DFT results

Compound	Case	Theory	Remark	Log10 of the backward rate constant in s⁻¹ (300 °C, per site at unit coverages)
the reaction RhCl(PF3)2* + Al(CH3)2* → Al(CH3)2Cl* + Rh(PF3)2* on Rh(100)	-	harmonic transition-state theory on r2SCAN+rVV10//rev-vdW-DF2	the same calculation in rev-vdW-DF2 missed its lab check on barriers; a ligand is bound by another atom than usual	7.5
conversion of adsorbed Mo((CH₃)₃CN)2(N(CH₃)₂)2 into Mo((CH₃)₃CN)2(CH₃NCH₂)(N(CH₃)₂) and an H atom, both adsorbed, on molybdenum (110) precovered by 14.3 Si atoms per square nanometre	simulation cell of 1.75 nm² in the surface plane	harmonic transition-state theory on RPBE//rev-vdW-DF2	the surface itself rearranges; an adsorbed state may be short-lived	2.0